Cs2GaAlSe4 [C2] by r2SCAN+rVV10 -> mean atoms-in-molecules (AIM) charge on Cs 0.82 e, mean atoms-in-molecules (AIM) charge on Ga 1.06 e, mean atoms-in-molecules (AIM) charge on Al 2.23 e, mean atoms-in-molecules (AIM) charge on Se -1.23 e
ordered Zr$_{0.5}$Ti$_{0.5}$O$_2$ [I4$_1$md] by r²SCAN -> stiffness coefficient c$_{11}$ 430 GPa, stiffness coefficient c$_{12}$ 36.1 GPa, stiffness coefficient c$_{13}$ 154 GPa, stiffness coefficient c$_{33}$ 494 GPa, stiffness coefficient c$_{44}$ 105 GPa, stiffness coefficient c$_{66}$ 35.9 GPa